formula	space group	system	functional	average volume per atom [Å³ per atom]
TlPtTiLi	F-43m, No. 216	-	MS-B86bl	16.2
SnPtS2Se2	P-3m1	+1% biaxial strain in the (0001) plane	r²SCAN+rVV10	22.7
Ta3NbAsP3	Cm	-	PET-OMAD-S (machine-learned potential)	15.9
SrBa5SSe3Te2	Cm, No. 8	-	DFT-PBEsol	35.8